Calculations on Y3U2O10 (C2/m) with r2SCAN+U (remark: the crystal is unstable) yield an O2 release energy of 2.99 eV per molecule.

Calculations on PtGaO4 (I41md) with r2SCAN (remark: the crystal is unstable) yield an O2 release energy of -0.77 eV per molecule.

Calculations on ordered Mg0.75Hg0.25O (Pm-3m) with r2SCAN (remark: the crystal is unstable) yield an O2 release energy of -2.76 eV per molecule.

With r2SCAN, we obtain for phenakite-type Be2GeO4 an O2 release energy of 5.55 eV per molecule and a mass of O2 liberated in step 1 per unit mass of starting material of 20.7 %.

Calculations on FeIrO4 (I41md) with r2SCAN (remark: the crystal is unstable) yield an O2 release energy of -0.30 eV per molecule.

With r2SCAN+U, we obtain for NiSn(BO3)2 (R-3) an O2 release energy of 5.78 eV per molecule and a mass of O2 liberated in step 1 per unit mass of starting material of 10.8 %.

With r2SCAN+U, we obtain for Ba7U7O24 (P1) (remark: the crystal is unstable) an O2 release energy of 7.67 eV per molecule.